Computed values

- AlAs(110), otherwise clean, reaction AsH3(g) + Cl* → AsH2* + HCl(g) (exchange with a surface group; the molecule's H atom bonds to the surface group's Cl atom, and the rest of the molecule stays on the surface) at a surface Al atom, H adsorbed on a neighboring As atom, simulation cell of 1.36 nm²: r2SCAN+rVV10 (remark: the saddle may be that of another motion) saddle-point distance R(H···Cl) of the bond formed in the reaction 1.32 Å, TS bond length of the scissile As-H bond 2.96 Å, TS bond length of the scissile Al-Cl bond 2.57 Å